compound & space group & system & theory & remark & result \\
\hline
tetragonal Y$_{5}$RuCu$_{4}$ & P4/mmm & - & PET-OMAD-S (machine-learned potential) & - & cell volume per atom 20 Å3/atom \\
Nb3Mo9Al4 & P-4m2 & neutral Mo-on-Al antisite (next to 10 Mo and 2 Nb), 32-atom cell & HSE06 & - & D(E) averaged from about 0.4 eV below to about 0.4 eV above E$_{F}$ 0.333 states/eV per atom \\
orthorhombic Ca$_{2}$PdPt$_{5}$Al$_{4}$ & Cmmm & - & r2SCAN & - & Voigt–Reuss–Hill shear modulus 73.76 GPa; Young's modulus E in the Hill approximation 188.5 GPa; ΔH$_{mix}$ relative to CaPt$_{3}$Al$_{2}$ (P6/mmm) and CaPd$_{3}$Al$_{2}$ (P6/mmm) -4.854 meV/atom; Hill-averaged Poisson ratio 0.278; polycrystalline longitudinal sound velocity 4.905 km/s; shear sound speed (polycrystalline) 2.721 km/s \\
TiMo2 & P-3m1 & (0001) surface, 8.3 Å film & HSE06 & doubtful: it includes the strain energy of another functional's geometry & specific surface energy 3.6 J/m2 \\
triclinic Zr$_{4}$Co$_{3}$RuSi$_{4}$ & P-1 & - & PBEsol & doubtful: it relaxed to a cell whose proportions differ from the given one's by over 8% & polycrystalline longitudinal sound velocity 6.915 km/s; shear sound speed (polycrystalline) 3.949 km/s; elastic Debye temperature θ$_{D}$ 532.3 K \\
tetragonal Ti$_{4}$MoRu$_{3}$ & P4/mmm & $\mathrm{Vac_{Mo}}$[0], 32-atom cell, from the pure elements & PBEsol & - & defect formation enthalpy ΔH$_{f}$ 1.9 eV \\
orthorhombic Bi$_{2}$SeSCl$_{2}$ & Pmc2$_{1}$ & - & r2SCAN+D3(BJ) & - & m$_{h}$* (harmonic average over directions) 2.042 m₀ \\
monoclinic ordered InAs$_{0.625}$Sb$_{0.375}$ & Pm & $\mathrm{Ti_{In}}$ (site 8 of 8), 1 in 16 & r2SCAN+rVV10 & - & cell spin magnetic moment 0.926 μB; largest on-site spin moment 0.814 μB \\
tetragonal Sc$_{5}$PdGa$_{4}$ & P4/mmm & (110) surface, 9.4 Å film & WC & - & workfunction 3.5 eV \\
Ag8Sb & I4/mmm & (100) surface, 8.7 Å film & HSE06 & - & calculated band gap E$_{g}$ 0.0 eV \\
monoclinic CaAl$_{2}$O$_{4}$ & P2$_{1}$/m & $\mathrm{C_{O}}$ (site 2 of 4), 1 in 32 & LDA & - & calculated gap between the highest occupied and lowest unoccupied levels 0.480 eV \\
orthorhombic Pt$_{3}$Ni$_{2}$CuAl$_{6}$ & Cmmm & $\mathrm{Al_{Ni}}$[0], 24-atom cell, from the pure elements & optB86b-vdW & doubtful: it includes the strain energy of another functional's geometry & defect formation enthalpy ΔH$_{f}$ 1.6 eV \\
hexagonal SrMgSi$_{4}$ & P6/mmm & - & HSE06 & - & calculated band gap E$_{g}$ 0.0 eV \\
Cd2SnSiAs4 & I-4 & (100) surface, 12.0 Å film & HSE06 & - & electron affinity χ 3.8 eV \\
La2IrPd & P4/mmm & (110) surface, 5.0 Å film & PET-OMAD-S (machine-learned potential) & - & specific surface energy 0.7 J/m2 \\
Sr2Ag6In & P-3m1 & - & PET-OMAD-S (machine-learned potential) & - & formation energy from the elements -0.2 eV/atom \\
monoclinic Ti$_{3}$CuAl$_{2}$ & P2/m & - & EAM (force field) & without LO-TO splitting & highest-frequency Γ mode without LO–TO splitting 314 cm⁻¹ \\
tetragonal ordered W$_{0.5}$Mo$_{0.5}$Ge$_{0.25}$Si$_{1.75}$ & P4mm & - & HSE06 & - & D(E) averaged from about 0.4 eV below to about 0.4 eV above E$_{F}$ 0.073 states/eV per atom \\
Sr2PbO4-type Cd$_{2}$SnO$_{4}$ & - & $\mathrm{P_{O}}$ (5-fold site), 1 in 16 & optPBE-vdW & - & substitutional energy 4.8 eV \\
monoclinic ordered Cd$_{1.5}$Zn$_{6.5}$AuSe$_{6}$Te$_{3}$ & Cm & middle pair & HSE06 & - & calculated max. energy gap near E$_{F}$ 1.304 eV; calculated gap between the highest occupied and lowest unoccupied levels 0.000 eV \\
Na2Pd3O4 & Immm & neutral Na vacancy, 36-atom cell, from the pure elements & r2SCAN+rVV10 & - & defect formation enthalpy ΔH$_{f}$ 2.6 eV \\
RbCrVCl6 & - & (11-20) film, about 9 Å thick & r2SCAN & - & electron affinity χ 5.2 eV \\
monoclinic ordered InGaS$_{0.5}$Te$_{2.5}$ & Cm & (010) surface, 8.3 Å film & HISS & - & IP 6.2 eV \\
orthorhombic Cs$_{2}$Pt$_{2}$NiSe$_{4}$ & Fmmm & (110) surface, 8.5 Å film & r2SCAN+rVV10 & - & workfunction 4.2 eV \\
trigonal ordered Mg$_{0.5}$Cd$_{0.25}$Zn$_{0.25}$Se & P3m1 & (11-20) surface, 8.3 Å film & r2SCAN & - & IP 6.2 eV \\
monoclinic Hf$_{2}$Ta$_{4}$C$_{5}$ & C2/m & $\mathrm{B_{C}}$ (next to 6 Hf), 1 in 15 & PBEsol & - & substitutional energy 0.7 eV \\
tetragonal LaIrSn$_{3}$ & I4mm & (100) surface, 7.1 Å film & r2SCAN & - & workfunction 4.2 eV \\
rhombohedral Pd$_{3}$AuSb$_{8}$ & R-3 & - & mBEEF & - & calculated band gap E$_{g}$ 0.0 eV \\
Mn2Bi3 & R-3c & - & PBEsol+DMFT & - & calculated band gap E$_{g}$ 0.0 eV \\
rhombohedral Sc$_{2}$Pt$_{3}$Al & R-3m & $\mathrm{Al_{Pt}}$[0], 24-atom cell, from the pure elements & MACE-MPA-0 (machine-learned potential) & - & defect formation enthalpy ΔH$_{f}$ 0.6 eV \\
tetragonal ordered MgS$_{0.5}$Se$_{0.5}$ & I-42d & (110) surface, 12.3 Å film & HSE06 & - & specific surface energy 0.5 J/m2 \\
tetragonal Ni$_{2}$CuAl & I4/mmm & (100) surface, 5.6 Å film & LDA & doubtful: it includes the strain energy of another functional's geometry & specific surface energy 2.4 J/m2 \\